Computed values

| Crystal | Symmetry | Theory | Result |
|---|---|---|---|
| InNi4Mn | F-43m, #216 | r2SCAN | orbital-resolved DOS at EF for Mn 3d (eV⁻¹ per Mn atom) 0.16; orbital-resolved DOS at EF for Ni 3d (eV⁻¹ per Ni atom) 0.65; orbital-resolved DOS at EF for In 5s (eV⁻¹ per In atom) 0.11; orbital-resolved DOS at EF for In 5p (eV⁻¹ per In atom) 0.26 |
| ZnIrTi6 | Amm2, #38 | r2SCAN | orbital-resolved DOS at EF for Ti 3d (eV⁻¹ per Ti atom) 0.76; orbital-resolved DOS at EF for Ir 5d (eV⁻¹ per Ir atom) 0.18; orbital-resolved DOS at EF for Zn 3d (eV⁻¹ per Zn atom) 0.024 |
| AlIr4Sr2Ge3 | P-4m2, #115 | r2SCAN | orbital-resolved DOS at EF for Sr 4d (eV⁻¹ per Sr atom) 0.31; orbital-resolved DOS at EF for Ir 5d (eV⁻¹ per Ir atom) 0.37; orbital-resolved DOS at EF for Al 3p (eV⁻¹ per Al atom) 0.33; orbital-resolved DOS at EF for Ge 4s (eV⁻¹ per Ge atom) 0.060; orbital-resolved DOS at EF for Ge 4p (eV⁻¹ per Ge atom) 0.27 |
| Eu5Sn2As6 | Pbam | r2SCAN+rVV10 | orbital-resolved DOS at EF for Eu 5d (eV⁻¹ per Eu atom) 0.075; orbital-resolved DOS at EF for Eu 4f (eV⁻¹ per Eu atom) 0.35; orbital-resolved DOS at EF for Sn 5s (eV⁻¹ per Sn atom) 0.056; orbital-resolved DOS at EF for Sn 5p (eV⁻¹ per Sn atom) 0.051; orbital-resolved DOS at EF for As 4s (eV⁻¹ per As atom) 0.009; orbital-resolved DOS at EF for As 4p (eV⁻¹ per As atom) 0.066 |
| Pt6FeNb | P4/mmm, #123 | r2SCAN | orbital-resolved DOS at EF for Nb 4d (eV⁻¹ per Nb atom) 0.43; orbital-resolved DOS at EF for Fe 3d (eV⁻¹ per Fe atom) 1.19; orbital-resolved DOS at EF for Pt 5d (eV⁻¹ per Pt atom) 0.35 |
| BiAg4F10 | I4/m, #87 | r2SCAN | orbital-resolved DOS at EF for Ag 4d (eV⁻¹ per Ag atom) 0.54; orbital-resolved DOS at EF for Bi 6s (eV⁻¹ per Bi atom) 0.015; orbital-resolved DOS at EF for Bi 6p (eV⁻¹ per Bi atom) 0.011; orbital-resolved DOS at EF for F 2p (eV⁻¹ per F atom) 0.11 |
| IrNiMgSc | F-43m, #216 | r2SCAN | orbital-resolved DOS at EF for Sc 3d (eV⁻¹ per Sc atom) 0.31; orbital-resolved DOS at EF for Ni 3d (eV⁻¹ per Ni atom) 0.22; orbital-resolved DOS at EF for Ir 5d (eV⁻¹ per Ir atom) 0.18 |
| Zn3Au4CuSr2 | P-4m2, #115 | r2SCAN | orbital-resolved DOS at EF for Sr 4d (eV⁻¹ per Sr atom) 0.54; orbital-resolved DOS at EF for Cu 3d (eV⁻¹ per Cu atom) 0.092; orbital-resolved DOS at EF for Au 5d (eV⁻¹ per Au atom) 0.063; orbital-resolved DOS at EF for Zn 3d (eV⁻¹ per Zn atom) 0.006 |
| IrBaGe | P213, #198 | r2SCAN | orbital-resolved DOS at EF for Ba 5d (eV⁻¹ per Ba atom) 0.49; orbital-resolved DOS at EF for Ir 5d (eV⁻¹ per Ir atom) 0.67; orbital-resolved DOS at EF for Ge 4s (eV⁻¹ per Ge atom) 0.050; orbital-resolved DOS at EF for Ge 4p (eV⁻¹ per Ge atom) 0.67 |
| GaZnAg5 | P4/mmm, #123 | r2SCAN | orbital-resolved DOS at EF for Ag 4d (eV⁻¹ per Ag atom) 0.061; orbital-resolved DOS at EF for Zn 3d (eV⁻¹ per Zn atom) 0.007; orbital-resolved DOS at EF for Ga 4s (eV⁻¹ per Ga atom) 0.12; orbital-resolved DOS at EF for Ga 4p (eV⁻¹ per Ga atom) 0.77 |
| CoCrH | Pmma, #51 | r2SCAN | orbital-resolved DOS at EF for Cr 3d (eV⁻¹ per Cr atom) 0.31; orbital-resolved DOS at EF for Co 3d (eV⁻¹ per Co atom) 0.53; orbital-resolved DOS at EF for H 1s (eV⁻¹ per H atom) 0.007 |
| Sn3GaPd | C2/m, #12 | r2SCAN | orbital-resolved DOS at EF for Pd 4d (eV⁻¹ per Pd atom) 0.14; orbital-resolved DOS at EF for Ga 4s (eV⁻¹ per Ga atom) 0.082; orbital-resolved DOS at EF for Ga 4p (eV⁻¹ per Ga atom) 0.21; orbital-resolved DOS at EF for Sn 5s (eV⁻¹ per Sn atom) 0.082; orbital-resolved DOS at EF for Sn 5p (eV⁻¹ per Sn atom) 0.26 |
| ZnCoMn | I4mm, #107 | r2SCAN | orbital-resolved DOS at EF for Mn 3d (eV⁻¹ per Mn atom) 0.35; orbital-resolved DOS at EF for Co 3d (eV⁻¹ per Co atom) 0.55; orbital-resolved DOS at EF for Zn 3d (eV⁻¹ per Zn atom) 0.016 |
| Ir3Ti2Zr | P4/mmm, #123 | r2SCAN | orbital-resolved DOS at EF for Zr 4d (eV⁻¹ per Zr atom) 0.71; orbital-resolved DOS at EF for Ti 3d (eV⁻¹ per Ti atom) 0.82; orbital-resolved DOS at EF for Ir 5d (eV⁻¹ per Ir atom) 0.22 |
| Ga4Ni6Y | P-6m2, #187 | r2SCAN | orbital-resolved DOS at EF for Y 4d (eV⁻¹ per Y atom) 0.69; orbital-resolved DOS at EF for Ni 3d (eV⁻¹ per Ni atom) 0.67; orbital-resolved DOS at EF for Ga 4s (eV⁻¹ per Ga atom) 0.053; orbital-resolved DOS at EF for Ga 4p (eV⁻¹ per Ga atom) 0.38 |
| Bi3Ca9N2 | P-3m1, #164 | r2SCAN+rVV10 | orbital-resolved DOS at EF for Ca 3d (eV⁻¹ per Ca atom) 0.26; orbital-resolved DOS at EF for Bi 6s (eV⁻¹ per Bi atom) 0.019; orbital-resolved DOS at EF for Bi 6p (eV⁻¹ per Bi atom) 0.035; orbital-resolved DOS at EF for N 2p (eV⁻¹ per N atom) 0.014 |
| GaNbFe2 | P4/mmm, #123 | r2SCAN | orbital-resolved DOS at EF for Fe 3d (eV⁻¹ per Fe atom) 0.35; orbital-resolved DOS at EF for Nb 4d (eV⁻¹ per Nb atom) 0.37; orbital-resolved DOS at EF for Ga 4s (eV⁻¹ per Ga atom) 0.009; orbital-resolved DOS at EF for Ga 4p (eV⁻¹ per Ga atom) 0.079 |
| Pt3Se4 | Fd-3m, #227 | r2SCAN | orbital-resolved DOS at EF for Pt 5d (eV⁻¹ per Pt atom) 0.26; orbital-resolved DOS at EF for Se 4p (eV⁻¹ per Se atom) 0.23 |
| In3ZnPd6 | P21/m, #11 | r2SCAN | orbital-resolved DOS at EF for Pd 4d (eV⁻¹ per Pd atom) 0.24; orbital-resolved DOS at EF for Zn 3d (eV⁻¹ per Zn atom) 0.007; orbital-resolved DOS at EF for In 5s (eV⁻¹ per In atom) 0.071; orbital-resolved DOS at EF for In 5p (eV⁻¹ per In atom) 0.34 |
| Zn2PdZr3 | P4mm, #99 | r2SCAN | orbital-resolved DOS at EF for Zr 4d (eV⁻¹ per Zr atom) 0.98; orbital-resolved DOS at EF for Pd 4d (eV⁻¹ per Pd atom) 0.20; orbital-resolved DOS at EF for Zn 3d (eV⁻¹ per Zn atom) 0.014 |
| Bi2RuSc6 | P-62m, #189 | r2SCAN | orbital-resolved DOS at EF for Sc 3d (eV⁻¹ per Sc atom) 0.83; orbital-resolved DOS at EF for Ru 4d (eV⁻¹ per Ru atom) 0.49; orbital-resolved DOS at EF for Bi 6s (eV⁻¹ per Bi atom) 0.005; orbital-resolved DOS at EF for Bi 6p (eV⁻¹ per Bi atom) 0.075 |
| MoFe2Ni | P4/mmm | r2SCAN | orbital-resolved DOS at EF for Mo 4d (eV⁻¹ per Mo atom) 0.80; orbital-resolved DOS at EF for Fe 3d (eV⁻¹ per Fe atom) 0.61; orbital-resolved DOS at EF for Ni 3d (eV⁻¹ per Ni atom) 0.25 |
| ZnNiLa2 | P21/m, #11 | r2SCAN | orbital-resolved DOS at EF for La 5d (eV⁻¹ per La atom) 0.90; orbital-resolved DOS at EF for La 4f (eV⁻¹ per La atom) 0.083; orbital-resolved DOS at EF for Ni 3d (eV⁻¹ per Ni atom) 0.24; orbital-resolved DOS at EF for Zn 3d (eV⁻¹ per Zn atom) 0.010 |
| ordered Ag3In0.8Al0.2 | P4/mmm, #123 | r2SCAN | orbital-resolved DOS at EF for Ag 4d (eV⁻¹ per Ag atom) 0.043; orbital-resolved DOS at EF for In 5s (eV⁻¹ per In atom) 0.10; orbital-resolved DOS at EF for In 5p (eV⁻¹ per In atom) 0.51; orbital-resolved DOS at EF for Al 3p (eV⁻¹ per Al atom) 0.54 |
| Bi6O8F | R-3, #148 | r2SCAN | orbital-resolved DOS at EF for Bi 6s (eV⁻¹ per Bi atom) 0.024; orbital-resolved DOS at EF for Bi 6p (eV⁻¹ per Bi atom) 0.43; orbital-resolved DOS at EF for O 2p (eV⁻¹ per O atom) 0.041; orbital-resolved DOS at EF for F 2p (eV⁻¹ per F atom) 0.044 |
| InCo4Ho7Ge12 | P4/m, #83 | r2SCAN | orbital-resolved DOS at EF for Ho 5d (eV⁻¹ per Ho atom) 0.44; orbital-resolved DOS at EF for Co 3d (eV⁻¹ per Co atom) 0.88; orbital-resolved DOS at EF for In 5s (eV⁻¹ per In atom) 0.016; orbital-resolved DOS at EF for In 5p (eV⁻¹ per In atom) 0.12; orbital-resolved DOS at EF for Ge 4s (eV⁻¹ per Ge atom) 0.032; orbital-resolved DOS at EF for Ge 4p (eV⁻¹ per Ge atom) 0.21 |
| Mn5V3Hf4 | Amm2, #38 | r2SCAN | orbital-resolved DOS at EF for Hf 5d (eV⁻¹ per Hf atom) 0.40; orbital-resolved DOS at EF for V 3d (eV⁻¹ per V atom) 0.47; orbital-resolved DOS at EF for Mn 3d (eV⁻¹ per Mn atom) 0.50 |
| Ga3NiCa3Ge2 | P-62m, #189 | r2SCAN | orbital-resolved DOS at EF for Ca 3d (eV⁻¹ per Ca atom) 0.19; orbital-resolved DOS at EF for Ni 3d (eV⁻¹ per Ni atom) 0.21; orbital-resolved DOS at EF for Ga 4s (eV⁻¹ per Ga atom) 0.049; orbital-resolved DOS at EF for Ga 4p (eV⁻¹ per Ga atom) 0.24; orbital-resolved DOS at EF for Ge 4s (eV⁻¹ per Ge atom) 0.007; orbital-resolved DOS at EF for Ge 4p (eV⁻¹ per Ge atom) 0.33 |
| AgSe3 | I4/mmm, #139 | r2SCAN | orbital-resolved DOS at EF for Ag 4d (eV⁻¹ per Ag atom) 0.068; orbital-resolved DOS at EF for Se 4p (eV⁻¹ per Se atom) 0.26 |
| GaPtPdBa | R3m, #160 | r2SCAN | orbital-resolved DOS at EF for Ba 5d (eV⁻¹ per Ba atom) 0.43; orbital-resolved DOS at EF for Pd 4d (eV⁻¹ per Pd atom) 0.20; orbital-resolved DOS at EF for Pt 5d (eV⁻¹ per Pt atom) 0.22; orbital-resolved DOS at EF for Ga 4s (eV⁻¹ per Ga atom) 0.061; orbital-resolved DOS at EF for Ga 4p (eV⁻¹ per Ga atom) 0.48 |
| SnInNi3Se2 | R-3m, #166 | r2SCAN | orbital-resolved DOS at EF for Ni 3d (eV⁻¹ per Ni atom) 0.62; orbital-resolved DOS at EF for In 5s (eV⁻¹ per In atom) 0.25; orbital-resolved DOS at EF for In 5p (eV⁻¹ per In atom) 0.19; orbital-resolved DOS at EF for Sn 5s (eV⁻¹ per Sn atom) 0.089; orbital-resolved DOS at EF for Sn 5p (eV⁻¹ per Sn atom) 0.28; orbital-resolved DOS at EF for Se 4p (eV⁻¹ per Se atom) 0.29 |
| CmIn | P4/mmm, #123 | r2SCAN | Fermi-level density of states projected onto Cm 6d orbitals (eV⁻¹ per Cm atom) 0.72; Fermi-level density of states projected onto Cm 5f orbitals (eV⁻¹ per Cm atom) 0.13; orbital-resolved DOS at EF for In 5s (eV⁻¹ per In atom) 0.034; orbital-resolved DOS at EF for In 5p (eV⁻¹ per In atom) 0.39 |